First-principles data

We ran WC on a (110)-oriented surface of tetragonal CuOsZr₂ in P4/mmm (9.2 Å slab) and found that its electronic density of states near the Fermi level (within about 0.2 eV) is 0.779 states/eV per atom.
When a (001)-oriented surface of orthorhombic MoTa₂ in Fmmm (20.4 Å slab) is calculated with PW91, the electronic density of states near the Fermi level (within about 0.2 eV) is 0.970 states/eV per atom.